DFT (r2SCAN) predicts that a germanium-on-zinc substitution in zincblende ZnSe (charge 0, atom: Zn with 4 Se at 2.44 to 2.45 Å, 4.1 Å from the defect) has a Zn Bader charge q (ground state) of 0.81 e and a Bader charge difference Δq of Zn (defective minus pristine crystal) of 0.00 e.
r²SCAN on r²SCAN+rVV10 geometries gives a Zn atom (in C2H5Zn; bonded to C, and to 2 C and 2 Si of the surface) of reacted ZnEt2 (split into C2H5Zn (on C and Si) and C2H5 (on Si)) on bare 4H-SiC(11-20) (coverage 0.93 per nm²) (remark: other products may be lower) a ground-state QTAIM charge of Zn of 0.94 e, a final-state Bader charge of Zn, including the core-hole charge of 1.42 e and an adsorbate's uptake of Bader electrons in response to core ionisation (overstates the charge transfer) of 0.38.
r²SCAN on r²SCAN+rVV10 geometries gives a surface Zn atom (bonded to 2 O, and to Cl of the adsorbate; 0.1 Å above the adsorbate-free surface's top heavy atom) beside the adsorbed product of the step TiCl3* → TiCl2* + Cl* (earlier: TiCl4 dissociates at its bond to Cl) on pristine wurtzite ZnO(10$\bar{1}$0) (coverage 0.75 per nm²) (remark: the product may have lower forms) a ground-state QTAIM charge of Zn of 1.20 e and a final-state Bader charge of Zn, including the core-hole charge of 1.73 e.